Computed values

Calculations on cubic MoMnAs (P-43m) with PBEsol+DMFT yield a highest long-lived on-site d-electron moment in the paramagnetic (PM) phase of 0.168 Bohr magnetons, a largest instantaneous d-shell magnetic moment of 1.936 Bohr magnetons and a quasiparticle mass renormalization of 1.228.
Calculations on trigonal Na$_{2}$SrSe$_{2}$ (P-3m1) with DFT (r2SCAN) yield a compression modulus of 34 GPa.
With r2SCAN+rVV10, we obtain for monoclinic C$_{4}$H$_{9}$N$_{7}$ (P2$_{1}$/m) a calculated bandgap of 5.4 eV.
With HSE12s, we obtain for tetragonal Sc$_{4}$SnSb$_{2}$Se (I-42m) (remark: doubtful) a directionally averaged hole effective mass (harmonic mean) of 1.052 m0.
With HSE06+D3, we obtain for monoclinic GeCl$_{2}$Br$_{2}$ (C2/c) (at 4.5 GPa) a cell parameter a of 11.15 angstrom, a unit-cell edge length b of 5.047 angstrom, a cell parameter along the c axis of 9.960 angstrom, a density ρ of 3.996 g/cm^3, an average nearest-neighbor distance ⟨d$_{NN}$⟩ of 2.165 angstrom and a minimum distance from Cl to its nearest neighbors of 2.110 angstrom.
Calculations on MgYRh2Si2 (P-3m1) with DFT (LDA) yield a D(E) averaged from about 0.2 eV below to about 0.2 eV above E$_{F}$ of 0.413 states/eV per atom.
With DFT (PBEsol), we obtain for SiSn (P-3m1) (+1% uniaxial strain along [11-20]) a V/N of 27 Å³ per atom.
Calculations on tetragonal Fe$_{3}$AlSiGe (P4/mmm) with DFT (r2SCAN) yield a cell parameter a of 3.967 angstrom, a cell parameter along the c axis of 8.392 angstrom, a density ρ of 7.425 g/cm^3 and an average nearest-neighbor distance ⟨d$_{NN}$⟩ of 2.397 angstrom.